DFT results

Task: estimate the r2SCAN+rVV10 result for Si(OEt)4 adsorbed on Si0.5Ge0.5(100)-(2×1), with one Cl on each dimer atom (adsorbed without dissociation, 0.82/nm²) (remark: one random arrangement of the alloy).
Answer: E_def,surf 0.00 eV, adsorbate deformation energy 0.03 eV, E_int between the deformed adsorbate and surface -0.61 eV and Ec^nl contribution to E_ads -0.41 eV

Q: What does DFT-r2SCAN give for an O atom (bonded to 3 In and 1 Zn; 3.58 Å from the defect) at interstitial H (charge -1; as a hydroxyl; nearest metals In at 2.6 Å, In at 2.6 Å, Zn at 2.7 Å, In at 2.7 Å and In at 2.9 Å) in amorphous ternary oxide containing indium and zinc in a mole ratio of 1 to 1 (remark: such values missed their lab check; a learned potential made the glass; it may ionize in a larger cell; metals trap two of the electrons, and in HSE06 such forms are almost never as stable as charge +1)?
A: The ¹⁷O quadrupolar coupling constant C_Q is -1.22 MHz and the quadrupolar asymmetry parameter ηQ is 0.81.

Q: What does rev-vdW-DF2 with HSE06 band edges give for an interstitial chromium atom in α-aluminum fluoride (Δμi = 0 for all elements, relative to the elemental phases) (remark: a lower state may be missing; an unsure finite-size correction; not checked against measurements)?
A: The ΔHf (EF = E_VBM + Eg/2) is 2.90 eV and the thermodynamically stable charge state at EF = E_VBM + Eg/2 is 2 e.

Task: estimate the scalar-relativistic LDA result for the isolated neutral B–S diatomic system (ΔE = E_pair − ΣE_atom, lowest electronic state identified) (remark: not checked against measurements).
Answer: V(r = 0.3 Å) 876.2 eV, V(r = 0.35 Å) 610.3 eV, V(r = 0.4 Å) 434.2 eV, V(r = 0.45 Å) 315.8 eV, V(r = 0.5 Å) 235.0 eV and V(r = 0.6 Å) 139.2 eV

Task: estimate the DFT-r2SCAN result for an In atom (bonded to 5 O; 2.51 Å from the defect) at an O vacancy holding two H (charge +2; as one H on metal and a hydroxyl; the missing O was bonded to 2 In and 2 Zn; nearest metals In at 2.2 Å, In at 2.6 Å, Zn at 2.7 Å, Zn at 3.0 Å and In at 3.8 Å) in amorphous phase of In-Ga-Zn-O with 2:1:2 cation stoichiometry (remark: such values missed their lab check, which had only other elements; a learned potential made the glass; the structure isn't a minimum in HSE06).
Answer: QCC C_Q for In-115 206 MHz and quadrupolar asymmetry parameter ηQ 0.71

Task: estimate the rev-vdW-DF2 result for the reaction C2H6* → C2H5* + H* on Si-terminated ZrSi2(021) (axes c < a < b) (remark: this method missed its lab check; the barrier may be too low, as DFT didn't follow the whole path).
Answer: energy barrier for the surface reaction from the adsorbed initial state 1.20 eV and ETS relative to the gas-phase reactant 1.00 eV

Task: estimate the transition-state theory on rev-vdW-DF2//r2SCAN+rVV10 result for the reaction [CH3O3S]* + HfCp(NMe2)3 → NMe2* + [CH3O3S]Hf(C5H5)(NMe2)2* (HfCp(NMe2)3 = (cyclopentadienyl)tris(dimethylamido)hafnium) at a full inhibitor layer of methanesulfonic acid (bound by MeSO3H + OH* → CH3SO3* + H2O; 4.2 per nm²), less one molecule per cell, on amorphous HfO2 with 6.7 OH/nm² (supercell area 1.19 nm², p_gas = 10 Pa) (remark: not checked against measurements; from a constrained structure, not a true saddle; one patch of a glass that a learned potential made; the product can fall back, so it assumes a further step that takes 1 s; the reference layer relaxed to a lower form; with estimated vibrations).
Answer: log10(net TOF / s⁻¹) at 150 °C, without competing reactions -20.9, log10(net TOF / s⁻¹) at 250 °C, without competing reactions -18.6 and log10(net TOF / s⁻¹) at 350 °C, without competing reactions -18.6

Q: What does DFT-r2SCAN give for amorphous InGaZnO4 (cooled at 3 K/ps) (remark: a learned potential made the glass)?
A: The high-frequency dielectric constant is 4.03 and the density is 5.88 g/cm³.

Task: estimate the rev-vdW-DF2 result for the reaction SiCl2I(a) → SiClI(a) + Cl(a) on RhSi(011) in the MnP structure with Si termination (axes b < a < c) (remark: the saddle has no imaginary mode on a rigid slab).
Answer: d(Si–Cl) at the transition state for the bond being cleaved 2.29 angstrom, net Bader charge on the adsorbate in the activated complex -0.09 e and E_ZPE(TS) − E_ZPE(IS) -0.01 eV

Task: estimate the r2SCAN+rVV10 result for perovskite CaZrO3 ((111) film at +2% biaxial strain, space group P21/c) (remark: not checked against measurements).
Answer: strain energy referenced to the fully relaxed, stress-free cell 34.0 meV per formula unit and mean in-plane stress σ∥ (tension positive) 4.2 GPa

Q: What does ωB97M-V//r2SCAN+rVV10 give for SiH3(NMe2) adsorbed on hydroxylated wurtzite ZnO(10-10), with 3.0 terminal OH, 3.0 bridging OH and 3.0 H2O per nm² (coverage 0.75 per nm², intact) (remark: not checked against measurements; at best metastable, as a reacted form is lower in r2SCAN+rVV10)?
A: The Ead (negative values indicate attraction to the surface) is -0.57 eV.

Q: What does optB88-vdW//r2SCAN+rVV10 give for bis(ethylcyclopentadienyl)ruthenium adsorbed on a full inhibitor layer of 2,2,6,6-tetramethyl-3,5-heptanedione (enol) (bound by Hthd → C11H19O2* + ½ H2; 1.9 per nm²), less one molecule per cell, on clean Ru(0001) (slab cell with a surface area of 1.57 nm²) (remark: not checked against measurements; the inhibitors move aside, over an unknown barrier)?
A: The adsorption energy of the intact molecule, negative when bound is -1.21 eV.

Q: What does dielectric-dependent range-separated hybrid r2SCAN give for Se-substitutional Br in freestanding ML GaSe?
A: The equilibrium charge state at midgap is 1 e, the q_max (stable charge states) is 1 e and the q_min (stable charge states) is -1 e.

Task: estimate the LAK on r2SCAN geometries result for an O atom (bonded to 3 In; 2.98 Å from the defect) at interstitial H (charge +1; as a hydroxyl; nearest metals In at 2.5 Å, In at 2.7 Å, In at 2.8 Å, In at 2.8 Å and In at 2.9 Å) in amorphous ternary oxide containing indium and zinc in a mole ratio of 5 to 1 (remark: such values missed their lab check; a learned potential made the glass).
Answer: ¹⁷O quadrupolar coupling constant C_Q 3.20 MHz

Task: estimate the DFT-PBEsol result for a substitutional nickel atom in W (tungsten) (remark: this method missed its lab check).
Answer: change in defect formation energy at -1.5% volumetric strain under hydrostatic deformation -125 meV, change in defect formation energy at +1.5% volumetric strain under hydrostatic deformation 114 meV, E_f(ε) − E_f(0) for biaxial strain ε = -2% in the (110) plane -235 meV, E_f(ε) − E_f(0) for biaxial strain ε = +2% in the (110) plane 141 meV, change in defect formation energy at -1% strain under uniaxial stress along [100] -47 meV and change in defect formation energy at +1% strain under uniaxial stress along [100] 25 meV

Task: estimate the DFT-PBEsol result for the band of the rock of CH3 bonded to Si (mixed with the antisymmetric Si-C stretch of CH3 bonded to Si; the 3rd highest in wavenumber of 3 such; 3 modes per cell) at the reacting site after the step O-H* + SiMe3(NMe2) → O-SiMe3* + HNMe2 on Si(100)-(2×1) with 0.5 ML OH and 0.5 ML H (one of each on every dimer, OH all on one side of the row) (A_cell = 1.2 nm²) (remark: the product may have lower forms).
Answer: mean harmonic wavenumber weighted by IR intensity 662 cm-1

Task: estimate the B2GP-PLYP-D3(BJ)//ωB97X-D3(BJ) result for the gas-phase dissociative ionization e⁻ + GeCl3(StBu) → GeCl2(StBu) + Cl⁺ + 2 e⁻ (remark: not checked against measurements).
Answer: thermochemical onset at 0 K 16.64 eV

Q: What does r2SCAN+rVV10 give for the reaction SiMe3Cl → SiC3H9* + Cl* (SiMe3Cl = chlorotrimethylsilane) on amorphous Al2O3 with 7.2 OH/nm² (slab cell with a surface area of 1.11 nm²) (remark: one patch of a glass that a learned potential made; the slab has a lower form)?
A: The partial charge of the reacting O atom at the transition state from Bader analysis is -1.44 e, the partial charge of the reacting Si atom at the transition state from Bader analysis is 2.93 e and the partial charge of the reacting Cl atom at the transition state from Bader analysis is -0.76 e.

Q: What does ωB97M-V//r2SCAN+rVV10 give for the reaction Ru(C6H6)(chd·H)* + H2 → RuH(C6H6)* + chd·H2 on methylated amorphous SiO2 (a model of SiOCH), with 2.8 Si-CH3 and 1.4 OH per nm², carrying the product of O-H* + Ru(C6H6)(chd) → O-Ru(C6H6)(chd·H)* (slab cell with a surface area of 1.45 nm²) (remark: not checked against measurements; one patch of a glass that a learned potential made; the slab may have a lower form)?
A: The reaction energy to the adsorbed products, relative to the separated reactants is -0.59 eV, the ΔE, separated reactants → separated products is 0.81 eV, the annealed-surface reaction energy, separated reactants to separated products is 0.55 eV and the reaction energy for desorption of the gaseous product is 1.41 eV.

Q: What does r2SCAN-D4//PBE0-D3(BJ) give for the gas-phase reaction Ge(OH) → Ge + OH (remark: not checked against measurements)?
A: The bond-breaking enthalpy at 298 K is 406.9 kJ/mol.

Q: What does PBE0-D3(BJ)//ωB97X-D3(BJ) give for the Pd(OAc)⁺ + OAc⁻ channel in the electron-impact ion-pair dissociation of gas-phase Pd(OAc)2 (remark: not checked against measurements)?
A: The thermochemical onset at 0 K is 8.84 eV.

Task: estimate the DFT-r2SCAN result for a Ga atom (neighbours O at 1.83, 1.84, 1.84 and 1.90 Å; nearest metal Zn at 3.00 Å; 4.76 Å from the defect) at an O vacancy (charge +1; the missing O was bonded to 2 Ga and 1 Zn; nearest metals Ga at 1.8 Å, Zn at 2.4 Å, Ga at 3.0 Å, Ga at 3.1 Å and Ga at 3.2 Å) in amorphous ternary oxide containing gallium and zinc in a mole ratio of 2 to 1 (remark: a learned potential made the glass; this form is never the stable one in HSE06).
Answer: s-orbital spin population in the atom's PAW sphere 0.004 electrons, p-electron spin moment of the atom within its PAW sphere 0.003 electrons and d-orbital spin population in the atom's PAW sphere 0.001 electrons

Q: What does r2SCAN+rVV10 give for the reaction N-H* + Hf(NMe2)4 → N-Hf(NMe2)3* + HNMe2 (first ligand exchange) on AlN(10-10), outermost Al atoms each bonded to one NH2, outermost N atoms each bonded to one H (lateral cell area of 0.93 nm²) (remark: this method missed its lab check on barriers; a higher saddle may lie on the way; crowded by its periodic images)?
A: The activation energy from the adsorbed state is 0.71 eV, the energy of the transition state above the separated reactants is -0.38 eV, the Eb,rev referenced to the adsorbed products is 0.82 eV and the overall activation energy, largest rise from any state to a later one, with desorption included is 0.71 eV.

Q: What does DFT-r2SCAN give for V_O defect in the interface region of GeO2 on Ge(001) (0.6 Å into the amorphous GeO2 from interface 1, total charge +1, reaction: among the atoms of Ge-H-Ge, a step that breaks Ge-H and forms Ge-Ge and O-H) (remark: one path at one site in one model; may include a change elsewhere in the stack; the products have a lower arrangement; not checked against measurements)?
A: The energy change of the reaction (products minus reactants) is 0.31 eV.

Q: What does rev-vdW-DF2 give for CHNH2(a) → NH2(a) + CH(a), CoSi(100), Co/Si termination (remark: not checked against measurements)?
A: The energy of reaction with all species adsorbed separately is -0.39 eV.

Task: estimate the PW6B95-D3(BJ)//ωB97X-D3(BJ) result for gaseous Mo(SiH3)Br3 (remark: the singlet is spin-contaminated, so the true gap may be twice this).
Answer: singlet–triplet gap (ES − ET) 32.8 kJ/mol

Q: What does harmonic transition-state theory on r2SCAN+rVV10//rev-vdW-DF2 give for the reaction Ni(Me-amd)2* → Ni(Me-amd)* + Me-amd* on Ni/Si-terminated NiSi(111) (Me-amd: N,N'-dimethylacetamidinate) (remark: the same calculation in rev-vdW-DF2 missed its lab check on barriers)?
A: The log10(kf/s⁻¹) at 200 °C is 10.3, the log10(kf/s⁻¹) at 300 °C is 10.7, the log10(kf/s⁻¹) at 400 °C is 11.0, the log10 of the reverse rate constant in s⁻¹ at 300 °C, per site at unit coverages is -1.3 and the reactive sticking coefficient at 300 °C (log10) is 0.0.

Task: estimate the optB88-vdW//rev-vdW-DF2 result for the dissociation of adsorbed BI2 into adsorbed BI and I on Cu(111) (remark: not checked against measurements).
Answer: energy of reaction with all species adsorbed separately -0.62 eV

Task: estimate the DFT-r2SCAN result for the magnesium–vacancy complex (Mg_Ga–V_O) in monoclinic gallium oxide (charge state -1, O site with 3 Ga neighbours at 1.84–1.94 Å and Ga site with 6 O neighbours at 1.94–2.07 Å) (remark: such values missed their lab check, which had only other elements).
Answer: ΔEB(Ga 2p) relative to the perfect crystal (initial state, mean of 2 atoms 2.4 Å from the defect centre) -0.22 eV

Task: estimate the RPBE//rev-vdW-DF2 result for an adlayer of N(CH3)2 on Si-terminated PtSi(011) (axes b < a < c) (lateral cell area: 1.58 nm²) (remark: not checked against measurements; the surface itself rearranges; a forced packing, past saturation).
Answer: average formation energy per adsorbate at a coverage of 6.3 nm⁻², relative to gas-phase CH4, NH3 and H2 2.77 eV and average formation energy per adsorbate at a coverage of 7.6 nm⁻², relative to gas-phase CH4, NH3 and H2 3.63 eV

Task: estimate the r2SCAN+rVV10 result for a free-standing Hf0.5Zr0.5O2 slab (parent phase: tetragonal P42/nmc, orientation: (100), cation layers: 12) (3.6 x 3.6 x 5.2 Å reference cell for hkl, interleaved Hf and Zr planes, uncovered surfaces) (remark: not checked against measurements; it may have no barrier to the lower form; only metastable).
Answer: magnitude of the in-plane cation–anion polar displacement at the film center 0.018 angstrom and magnitude of the out-of-plane cation–anion polar displacement at the film center 0.010 angstrom

Task: estimate the r2SCAN with semicore states result for an O atom (bonded to 4 In at 2.07 to 2.60 Å) in amorphous In-Ga oxide (In:Ga = 3:1) (defect-free, quenched sample 1) (remark: such values missed their lab check; a learned potential made the glass).
Answer: ¹⁷O quadrupolar coupling constant C_Q 3.98 MHz